Calculated properties

AlGa3P3Sb (R3m, rhombohedral), (11-20) facet, 9.9 Å thick / r2SCAN+D4 / EA: 4.27 eV
Cd3Hg2Se5 (R3m, rhombohedral), (11-20) facet, 6.5 Å thick / AM05 / EA: 3.93 eV
CdPb4S5 (I4, tetragonal), (110) facet, 6.5 Å thick / HSE06 hybrid DFT / EA: 2.58 eV
CaTiN2 (Pmmn), (100) surface, 9.0 Å film / optB88-vdW / EA: 2.56 eV
Ga2Al3Sb5 (I-4m2), (100) surface, 8.7 Å film / r2SCAN meta-GGA / EA: 3.99 eV
HfO4Zn2 (Pbam, orthorhombic), (010) facet, 9.6 Å thick / r2SCAN+rVV10 / EA: 2.83 eV
AlAsInSb (Pmn2_1, orthorhombic), (100) facet, 15.1 Å thick / DFT (PBEsol) / EA: 3.99 eV
ScSiSe3 (R-3), sheet, 4 layers / DFT-LDA / EA: 5.14 eV